First-principles data

crystal  space group  system  theory  result
zirconium silver selenide Zr<sub>2</sub>AgSe<sub>4</sub>  I4<sub>1</sub>/amd  substitutional Sb impurity at the Ag site (SbAg), 1 out of 4  r²SCAN  N(E) within ~0.4 eV of E<sub>F</sub> 0.558 states/eV per atom
lanthanum ruthenium cobalt boride LaRuCoB<sub>2</sub>  I-4m2  (1 0 0) slab, film thickness 7.5 Å  r²SCAN+rVV10  vacuum work function 4.11 eV
InZr<sub>4</sub>SiC<sub>2</sub>  P-6m2  -  r²SCAN  N(E) within ~0.4 eV of E<sub>F</sub> 0.343 states/eV per atom
gold indium antimonide Au<sub>3</sub>InSb<sub>2</sub>  I4/mmm  (1 1 0) slab, film thickness 11.2 Å  HSE  calculated electronic band gap 0.00 eV
Sc6AsS5  C2/m  Ti substituting for Sc (site 2 of 2), 4.17% Ti  GGA-PBEsol  N(E) within ~0.4 eV of E<sub>F</sub> 0.488 states/eV per atom
cadmium iodide CdI<sub>2</sub>  -  substitutional Te impurity at the I site (TeI) in a sheet, 1 out of 24  GGA-PBEsol  calculated maximum bandgap in the neighbourhood of the Fermi energy 2.113 eV; calculated occupied-unoccupied gap 0.000 eV
Zr-Co-Ni compound Zr<sub>4</sub>CoNi<sub>3</sub>  Pmm2  substitutional W impurity at the Zr site (WZr) (next to 4 Co and 3 Ni), 1 out of 16  r²SCAN  a-axis length 3.227 Å; unit-cell parameter b 4.037 Å; c-axis lattice parameter 9.934 Å; mean distance between the dopant and its 7 nearest neighbours 2.563 Å; relative variation of the volume per atom -1.279 %
manganese antimonide Mn<sub>3</sub>Sb<sub>2</sub>  R-3m  -  r²SCAN  N(E) within ~0.2 eV of E<sub>F</sub> 0.627 states/eV per atom; spin polarization near E<sub>F</sub> -41.18 %; maximum local spin moment 3.846 μ_B